Computed values

Q: What does r2SCAN give for Y2FeGaO6 (P31m)?
A: The bulk elastic modulus is 171 GPa.

Q: What does r2SCAN, averaged at 300 K, over all directions give for Gd₁₅PbO₂₄ (R3̄, No. 148)?
A: The ⟨m_h*⟩ is 11.75 m_0.

Q: What does r2SCAN give for CoTi7N8 (Fm-3m)?
A: The calculated bandgap is 0.00 eV.

Task: estimate the r2SCAN result for GaSc₃Cu₄O₈ (P6₃/mmc, No. 194).
Answer: formation energy from the elements -2.29 eV per atom